According to r2SCAN, Al3PdGd3Ge2 (P-62m, #189) has an electrons per atom (filled shells, Al 3p) of 2.1, a band centre from the Fermi level (filled shells, Al 3p) of -3.39 eV, an electrons per atom (filled shells, Ge 4s) of 1.3, a band centre from the Fermi level (filled shells, Ge 4s) of -9.06 eV, an electrons per atom (filled shells, Ge 4p) of 2.9 and a band centre from the Fermi level (filled shells, Ge 4p) of -2.95 eV. According to r2SCAN, MoV3Nb (C2/m, #12) has an elastic constant (C46) of -21.0 GPa.